Calculated properties

crystal  case  method  remark  E_vac − E_VBM [eV]
As  sheet, +1% uniaxial strain in its plane, at right angles to a shortest lattice vector  revTPSS  -  4.4
bismuth iodide  ultrathin sheet  SCAN  -  6.9
GeSb₂Se₂Te₂  ultrathin sheet, uniaxial strain of +0.75% parallel to the shortest primitive vector  rVV10  doubtful  6.0
tin(IV) selenide  ultrathin sheet, in-plane strain: +1.2%, biaxial  HSE06@PBE  -  6.6
WSSe  sheet  DFT (r2SCAN)  doubtful  5.3
ordered AsSbS₀.₅Te₂.₅  ultrathin sheet  DFT-PBE  doubtful  5.2
titanium(IV) sulfide  ultrathin sheet, in the HfS₂ lattice  DFT (LDA)  -  6.2
molybdenum ditelluride  ultrathin sheet  PBE0@PBE  -  5.4
arsenic selenide  ultrathin sheet, uniaxial strain of +2.4% parallel to the shortest primitive vector, no Poisson relaxation  DFT-PBEsol  -  5.3
GeSb₂Se₄  ultrathin sheet  DFT (LDA)  doubtful  4.9
ZrSSe  ultrathin sheet, in-plane strain: -1.5%, biaxial  WC  -  5.6
InSe  sheet, +0.75% biaxial strain in its plane  DFT-PBE  -  5.9
PbPS3  sheet  DFT-PBE  -  6.1
ReVS₄  ultrathin sheet, in-plane strain: +2%, biaxial  hybrid DFT (HSE06)  -  6.0
SnSSe  sheet  DFT (LDA)  -  6.3
Hf3SSe3Te2  sheet  r2SCAN+rVV10  -  5.1